First-principles data

According to r2SCAN+rVV10, Zr2SnC MAX phase (space group P63/mmc) has a mass density of 7.25 g cm⁻³, a decomposition energy ΔE_d (compound minus competing phases) of -16 meV/atom, an E_coh of 6.70 eV/atom and a DOS(E_F) of 0.38 per eV per atom. Measurements on Zr2SnC (P63/mmc) find a density of 7.16 g/cm³ (211 MAX phase, theoretical density from lattice parameters).
According to r2SCAN+rVV10, Na2MgSn (space group P63/mmc) has a mass density of 2.88 g cm⁻³, a decomposition energy ΔE_d (compound minus competing phases) of -35 meV/atom and an E_coh of 2.17 eV/atom.
According to DFT (r2SCAN), RbKCu2H4 (space group P2/c) has a mass density of 3.20 g cm⁻³, a decomposition energy ΔE_d (compound minus competing phases) of 2 meV/atom and an E_coh of 2.54 eV/atom.
At the r2SCAN+D4 level, HfGeTe (space group P4/nmm) shows a mass density of 9.03 g cm⁻³, a decomposition energy ΔE_d (compound minus competing phases) of -30 meV/atom and a DOS(E_F) of 0.20 per eV per atom. Experimentally, HfGeTe (P4/nmm) has a density of 9.88 g/cm³ (tetragonal, X-ray density).